First-principles data

Ir$_{2}$PaYGe$_{4}$ in Immm, orthorhombic / r2SCAN meta-GGA / heat of formation: -0.79 eV per atom
CdLaKO$_{3}$ in R3m, rhombohedral / r2SCAN meta-GGA / heat of formation: -2.30 eV per atom
BaNH in I4mm, tetragonal / DFT (PBEsol) / heat of formation: -0.68 eV per atom [expt.: BaNH (Fm-3m): formation enthalpy -0.778 eV/atom (298 K)]
TlNaSe$_{2}$ in I4/mcm, tetragonal / HSE06+D3 / heat of formation: -0.66 eV per atom
BaTaO3 in Pm-3m / DFT (PBEsol) / heat of formation: -2.99 eV per atom
Hg2Nb4O5 in P4/mmm / r2SCAN meta-GGA / heat of formation: -1.88 eV per atom
SrCuTaS4 in I222 / r2SCAN meta-GGA / heat of formation: -1.35 eV per atom
Rh$_{2}$YbLa$_{2}$ in Cmmm, orthorhombic / DFT (PBE) / heat of formation: -0.58 eV per atom
LiZrCoH5 in Imm2 / r2SCAN meta-GGA / heat of formation: -0.35 eV per atom
SnTiZn$_{4}$O$_{8}$ in Pmc2$_{1}$, orthorhombic / PBE0 / heat of formation: -1.92 eV per atom
NiYbGeH in P4/nmm, tetragonal / DFT (PBEsol) / heat of formation: -0.68 eV per atom
anti-ReO3 Cu$_{3}$N / r2SCAN meta-GGA / heat of formation: 0.24 eV per atom [expt.: formation enthalpy 74.4 kJ/mol, or 0.193 eV/atom (D0_9, 298.15 K)]